Simulation summary

compound  system  theory  remark  result
monoclinic HfO2  Cu replacing Hf, charge +1, spin 1, about C1 symmetry, nucleus: Hf with 7 O at 2.03 to 2.32 Å, 2.32 Å from the atom with the most spin  hybrid DFT (HSE06)  hardly checked against measurements for such a metal; a lower, rearranged state exists; the ground state is unsure; the isotropic part lacks core polarization  principal component of A(¹⁷⁷Hf) with the smallest absolute value -15.0 MHz; ¹⁷⁷Hf principal hyperfine coupling constant (middle by magnitude) -15.7 MHz; ¹⁷⁷Hf principal hyperfine coupling constant (largest in magnitude) -16.3 MHz
low-density a-InGaZnO4 model with ρ = 5.24 g·cm⁻³  In atom (bonded to 5 O; 3.72 Å from the defect) at interstitial H (charge -1; as H on metal; nearest metals In at 1.8 Å, In at 2.9 Å, Zn at 3.3 Å, In at 3.4 Å and Zn at 3.5 Å)  DFT (r2SCAN)  such values missed their lab check, which had only other elements; a learned potential made the glass; usually not the lowest form at this charge  indium-115 quadrupolar coupling C_Q 205 MHz; quadrupolar asymmetry parameter ηQ 0.46
pristine Ru(0001)  surface Ru atom (bonded to H and 9 Ru; level with the adsorbate-free surface's top heavy atom; one of 4 alike) beside reacted SiH2Cl2 (split into Cl2Si (on Ru) and 2 × H (on Ru)), coverage 0.99 per nm²  r2SCAN ΔSCF on r2SCAN+rVV10 geometries  its lab check passed, but had no case like this; other products may be lower  Ru 3d5/2 BE (vs. EF, one-point calibration to experiment) 279.68 eV; Ru 3d5/2 binding energy shift relative to the substrate peak -0.31 eV; Ru 3d5/2 CLS in the initial-state approximation, relative to the substrate peak -0.23 eV; final-state component of the Ru 3d5/2 CLS (referenced to the substrate line) -0.08 eV
fluorinated anatase TiO2(001), with 4.7 terminal F per nm²  band of the Ti-F stretch of F bonded to Ti (6 modes per cell), 1.3 nm² cell  DFT (PBEsol)  the real surface's full reconstruction is left out  mean bond distance of the stretching bonds 1.741 Å
α-cristobalite SiO2 (101) with silanol number αOH = 4.9 nm⁻² (single silanols)  O atom (in C6H19N3OTa; bonded to H and Ta; accepting 2 H bonds from O, donating an H bond to O) of the adsorbed product of the step O-Ta(NMe2)4* + H2O → O-Ta(NMe2)3(OH)* + HNMe2 (earlier: Ta(NMe2)5 binds at O-H and loses NMe2 as HNMe2), coverage 0.61 per nm²  r2SCAN ΔSCF on r2SCAN+rVV10 geometries  not checked against measurements; the product may have lower forms  ΔBE(O 1s) vs. gas-phase H2O (reference O bonded to 2 H) -3.08 eV; O 1s BE shift, initial-state part (reference: O bonded to 2 H in gas-phase H2O) 0.04 eV; electronic relaxation part of the oxygen 1s XPS shift, referenced to O attached to 2 H in H2O vapour -3.12 eV
gas-phase reaction CH2CHNCH2 → CH2NH + C2H2  -  r2SCAN-D4//PBE0-D3(BJ)  not checked against measurements  reaction enthalpy at 298 K 176.2 kJ/mol
polar orthorhombic (Pca21) Hf0.25Zr0.75O2 with Ce on 6.25% of the cation sites  stress-free, one quasi-random Zr23Hf7Ce2O64 cell, uniform polarization reversal with the polar and spacer layers swapping roles  DFT (r2SCAN)  not checked against measurements; another path to the same state is lower  polarisation switching barrier 68.1 meV per formula unit
oxygen vacancy complexed with sulfur in the vicinity of the interface of amorphous Al2O3 with bixbyite-type In2O3(001)  0.0 Å into the bixbyite In2O3 from interface 1  hybrid DFT (HSE06)  one site in one model; not checked against measurements  energy required to remove the S atom to a free neutral atom at fixed defect charge 0 4.93 eV; energy needed to detach the bound S as a free atom when EF lies at the bixbyite In2O3 valence band maximum (VBM) 0.33 eV; Eb vs. free S atom (EF = Ev + Eg/2 in bixbyite In2O3, > 0 if bound) 2.93 eV; BE w.r.t. free S atom (positive = bound, EF at bixbyite In2O3 CB edge) 4.93 eV
La-incorporated HfO2/SiO2 on Si(001)  O atom (bonded to 3 Hf at 2.09 to 2.16 Å; 5.3 Å into the amorphous HfO2 from the SiO2/HfO2 interface nearest the channel's lower face) in a stack  HSE06 ΔSCF  atoms' shifts narrowly missed their lab check; one small model of the interface; includes this model's interface dipole  O 1s binding energy minus its mean inside the amorphous SiO2 on the top side of the channel -2.10 eV
a-InGaZnO (In:Ga:Zn = 1:3:2)  In atom (bonded to 6 O; 3.51 Å from the defect) at an O vacancy (charge 0; the missing O was bonded to 1 In and 2 Ga; nearest metals Ga at 1.5 Å, Ga at 1.6 Å, In at 2.7 Å, Zn at 3.3 Å and In at 3.5 Å)  HSE06 on r2SCAN geometries  such values missed their lab check, which had only other elements; a learned potential made the glass  indium-115 quadrupolar coupling C_Q 98 MHz
gas-phase reaction Al(acac)(CH3)2 → Al(CH3C(O)CHC(CH2)O)(CH3) + CH4  acac: acetylacetonate  optB88-vdW//PBE0-D3(BJ)  the same calculation in ωB97M-V missed its lab check  reaction enthalpy at 298 K 91.8 kJ/mol
gas-phase H2O activation by Co(CO)3 through oxidative addition to yield CoH(OH)(CO)3  -  transition-state theory with Eckart tunneling on ωB97M-V//ωB97X-D3(BJ)  this method missed its lab check on rates; may be far slower at low pressure  log₁₀ of the rate coefficient in cm³ molecule⁻¹ s⁻¹ at 100 °C in the high-pressure limit -26.4; log₁₀ of the rate coefficient in cm³ molecule⁻¹ s⁻¹ at 200 °C in the high-pressure limit -23.5; log₁₀ of the rate coefficient in cm³ molecule⁻¹ s⁻¹ at 300 °C in the high-pressure limit -21.5; log₁₀ of the rate coefficient in cm³ molecule⁻¹ s⁻¹ at 400 °C in the high-pressure limit -20.1